Crystal	Space group	Case	Method	Remark	Result
one Tl interstitial in carbon-doped oxide (SiCOH) with one in four bridges being CH₂	-	charge state +1, averaged over cells	DFT-r2SCAN	not checked against measurements; the glass is a bond-switching model	barrier to migrate 10 Å from its lowest site 0.98 eV
wurtzite AlN with Si on 8.33% of the cation sites and C on 8.33% of the anion sites	-	σ = 0, monodomain, single SQS configuration, Al₄₄Si₄C₄N₄₄	DFT-HSE06	not checked against measurements	elastic constant C11 410 GPa; elastic constant C12 140 GPa; elastic constant C13 108 GPa; elastic constant C33 379 GPa; elastic constant C44 124 GPa
clean (2 × 1) Si(001) surface	-	band of the symmetric Si-Cl stretch of Cl bonded to Si (one mode per cell) at the reacting site after the step SiH2Cl2(g) → SiHCl2* + H* (at the two atoms of one dimer (bare Si and bare Ge)), lateral cell size 2.4 nm²	r2SCAN+rVV10	the product may have lower forms	harmonic wavenumber 520 cm-1; harmonic wavenumber with D in place of H 504 cm-1
alpha-quartz SiO2	P3221	B on Si's site next to Ga on Si's site, charge -1, spin 1/2, about C1 symmetry, nucleus: Si with 4 O at 1.59 to 1.63 Å, 3.77 Å from the atom with the most spin	DFT-HSE06	the isotropic part lacks core polarization	isotropic ²⁹Si hyperfine coupling a 0.49 MHz; axial ²⁹Si hyperfine coupling b (A∥ = a + 2b) -0.28 MHz
4H-SiC	P6₃mc	F at the C position paired with B at the Si position, 4H phase, charge state 0, on the C site coordinated by 4 Si at 1.89 Å and the Si site coordinated by 4 C at 1.89 to 1.90 Å	DFT-r2SCAN	-	Bader charge of C (mean over 2 atoms 3.2 Å from the defect's centre) -2.66 e; Bader charge of Si (one atom 3.3 Å from the defect's centre) 2.71 e; Bader charge of Si (mean over 2 atoms 3.5 Å from the defect's centre) 2.72 e; Bader charge of Si (mean over 2 atoms 3.7 Å from the defect's centre) 2.72 e; Bader charge of C (one atom 4.0 Å from the defect's centre) -2.74 e; Bader charge of C (one atom 5.3 Å from the defect's centre) -2.73 e
ZnMe2 adsorbed on amorphous HfO2 with 6.7 OH per nm²	-	intact molecule, surface coverage 0.84 nm^-2	ωB97M-V//r2SCAN+rVV10	not checked against measurements; one small patch, and a learned potential made the glass	adsorption energy (negative if bound) -0.81 eV
the aqueous cleavage of the Si-O bond of Si(OSiH3)3-OH (a cluster model of SiO2) by NH2OH (by its O)	-	3 further explicit waters, etchant at 1 mol/L, associative path	r2SCAN-D4/SMD//B3LYP-D4	this method missed its lab check; in ωB97M-V/SMD it lies below a neighboring minimum, so is no barrier from that side	Gibbs energy of the second transition state relative to the separated reactants (H transfer, 25 °C) 57.6 kJ/mol
the reaction SiH2N(CH3)2* → SiHN(CH3)2* + H* on Si-terminated MnP-type RhSi(011) (axes b < a < c)	-	-	harmonic transition-state theory on RPBE//rev-vdW-DF2	-	log10 of the forward rate constant in s⁻¹ (200 °C) 8.8; log10 of the forward rate constant in s⁻¹ (300 °C) 9.6; log10 of the forward rate constant in s⁻¹ (400 °C) 10.2; log10 of the backward rate constant in s⁻¹ (300 °C, per site at unit coverages) 9.5